Calculated properties

r2SCAN+SOC predicts that the v(Pd) (q = 0) defect (next to 12 Au) in monoclinic Pd3Au7 (C2/m) (30-atom host supercell, Au-rich regime) (remark: doubtful: it includes the strain energy of another functional's geometry) has a formation energy of 0.6 eV. optB88-vdW gives the Sb(Bi) (q = 0) defect in monoclinic Li2BiSbTe4 (P2/m) (relative to the pure elements, supercell of 32 atoms) (remark: doubtful: it includes the strain energy of another functional's geometry) a formation energy of 0.3 eV. SOGGA gives the v(O) (q = 0) defect (site 1 of 4) in trigonal TiSi3O8 (P3) (relative to the pure elements, supercell of 36 atoms) (remark: doubtful: it includes the strain energy of another functional's geometry) a formation energy of 5.4 eV. SCAN+rVV10 gives the v(Br) (q = 0) defect (6-fold site) in tetragonal K4GaBr5 (I4) (relative to the pure elements, supercell of 30 atoms) (remark: doubtful: it includes the strain energy of another functional's geometry) a formation energy of 4.2 eV. DFT-PBEsol gives a neutral Al vacancy (site 3 of 4) in InAl2Sb3 (Pm) (24-atom cell, from the pure elements) (remark: doubtful) a formation energy of 2.1 eV. MS2 gives the Cu(i) (q = 0) defect in monoclinic MgZrSi2O7 (C2) (relative to the pure elements, supercell of 33 atoms) (remark: doubtful: it includes the strain energy of another functional's geometry) a formation energy of 4.5 eV. BLYP gives the Al(Ru) (q = 0) defect in cubic TiRuNiAl (F-43m) (relative to the pure elements, supercell of 32 atoms) (remark: doubtful: it includes the strain energy of another functional's geometry) a formation energy of 1.6 eV. DFT-r2SCAN predicts that a neutral Na vacancy in NaLiBe2P2 (P-3m1) (54-atom cell, from the pure elements) has a formation energy of 2.4 eV. r2SCAN+D3(BJ) predicts that the Te(Ga) (q = 0) defect (site 4 of 4) in trigonal ordered GaTe0.25S0.75 (P3m1) (relative to the pure elements, supercell of 32 atoms) has a formation energy of 3.8 eV. PET-OMat-S (machine-learned potential) gives the v(H) (q = 0) defect (site 2 of 2) in trigonal CaH2CdO2Cl2 (P3m1) (relative to the pure elements, supercell of 32 atoms) a formation energy of 2.6 eV. MACE-MPA-0 (machine-learned potential) gives a neutral Pb-on-Te antisite in Pb2SeTe (Pmmn) (32-atom cell, from the pure elements) a formation energy of 1.9 eV. DFT-r2SCAN predicts that a neutral B vacancy in BaCo2B2 (I4/mmm) (25-atom cell, from the pure elements) has a formation energy of 2.5 eV. mBEEF gives the Mg(Pd) (q = 0) defect (site 1 of 3) in rhombohedral Mg2Pd3Sn2 (R3m) (relative to the pure elements, supercell of 28 atoms) (remark: doubtful: it includes the strain energy of another functional's geometry) a formation energy of 2.1 eV. MACE-MPA-0 (machine-learned potential) predicts that the v(In) (q = 0) defect (site 1 of 2) in tetragonal Rh4NiZnIn2 (P4/mmm) (relative to the pure elements, supercell of 32 atoms) has a formation energy of 3.1 eV. DFT-HSE06 predicts that the N(Li) (q = 0) defect (next to 4 Li, 4 N and 2 V) in α-Li7VN4 (relative to the pure elements, supercell of 48 atoms) (remark: doubtful: it includes the strain energy of another functional's geometry) has a formation energy of 3.6 eV. MACE-MPA-0 (machine-learned potential) gives a neutral Zn vacancy (next to 2 Se and 2 Te) in HgZnSeTe (P1) (32-atom cell, from the pure elements) a formation energy of 1.4 eV. r2SCAN+SOC gives the Sr(Ba) (q = 0) defect in trigonal Ba2SrAg6 (P-31m) (relative to the pure elements, supercell of 27 atoms) (remark: doubtful: it includes the strain energy of another functional's geometry) a formation energy of 0.0 eV. r2SCAN+SOC gives the v(Pd) (q = 0) defect (site 1 of 5) in tetragonal Pd12CuSb3 (P4/mmm) (relative to the pure elements, supercell of 32 atoms) (remark: doubtful: it includes the strain energy of another functional's geometry) a formation energy of 1.3 eV. PET-OMat-S+D3(BJ) (machine-learned potential) predicts that the Tl(Cs) (q = 0) defect in rhombohedral CsTlO2 (R-3m) (relative to the pure elements, supercell of 28 atoms) has a formation energy of 1.2 eV. r2SCAN+D3(BJ) predicts that the v(O) (q = 0) defect in monoclinic POF (P21) (relative to the pure elements, supercell of 36 atoms) has a formation energy of 4.1 eV. DFT-PBEsol gives the v(N) (q = 0) defect (next to 3 Hf and 3 Mo) in hexagonal HfMoN2 (P-6m2) (relative to the pure elements, supercell of 32 atoms) a formation energy of 1.4 eV. PET-OMAD-S (machine-learned potential) predicts that a neutral Hg-on-Se antisite (site 4 of 5) in Hg3Zn2Se5 (Cm) (30-atom cell, from the pure elements) has a formation energy of 1.5 eV. MACE-MPA-0 (machine-learned potential) gives the Hg(Mg) (q = 0) defect in monoclinic MgHg2STe2 (Cm) (relative to the pure elements, supercell of 36 atoms) a formation energy of 1.7 eV. DFT-HSE06 predicts that the Rh(Co) (q = 0) defect in cubic RhCo2 (Fd-3m) (24-atom host supercell, Co-rich regime) (remark: doubtful: it includes the strain energy of another functional's geometry) has a formation energy of 1.4 eV. DFT-PBEsol gives the Te(Hg) (q = 0) defect in tetragonal ordered HgS0.5Te0.5 (I-42d) (relative to the pure elements, supercell of 32 atoms) a formation energy of 1.5 eV. DFT-PBEsol gives the v(Al) (q = 0) defect (site 1 of 2) in tetragonal MnCo5Al4 (P4/mmm) (relative to the pure elements, supercell of 40 atoms) a formation energy of 3.5 eV. r2SCAN+rVV10 gives a neutral Sr vacancy (5-fold site) in SrSnO3 (C2221) (40-atom cell, from the pure elements) (remark: doubtful: it includes the strain energy of another functional's geometry) a formation energy of 9.7 eV. DFT-PBEsol predicts that the v(Pd) (q = 0) defect (4-fold site) in orthorhombic Sr2PtPd3Si4 (C222) (relative to the pure elements, supercell of 30 atoms) has a formation energy of 2.0 eV. r2SCAN+D3(BJ) gives the Se(W) (q = 0) defect (next to 6 S) in hexagonal WMoSSe3 (P-6m2) (relative to the pure elements, supercell of 36 atoms) a formation energy of 5.5 eV. rev-vdW-DF2 predicts that the v(Mo) (q = 0) defect (site 3 of 3) in trigonal ZrMo3S7Te (P3m1) (relative to the pure elements, supercell of 36 atoms) has a formation energy of 6.0 eV. DFT-PBEsol gives the Ag(i) (q = 0) defect in tetragonal CaAgZnSi2 (I-4m2) (relative to the pure elements, supercell of 25 atoms) a formation energy of 2.5 eV. vdW-DF-cx gives the S(Se) (q = 0) defect in rhombohedral Pb3SnS3Se (R3m) (relative to the pure elements, supercell of 32 atoms) (remark: doubtful: it includes the strain energy of another functional's geometry) a formation energy of -0.1 eV.